WMo2C3 in P-6m2 / PET-OMAD-S (machine-learned potential) / lowest q = 0 optical phonon frequency ν_opt (minus sign if imaginary) 155.4 cm^-1
cubic K3Sb / MACE-MPA-0 (machine-learned potential) / lowest q = 0 optical phonon frequency ν_opt (minus sign if imaginary) 65.24 cm^-1